{"compound": "SrMgH4", "space_group": "Cmc21", "method": "HSE06, of the electrons alone, at long wavelengths", "optical birefringence": 0.020, "index of refraction": 1.945}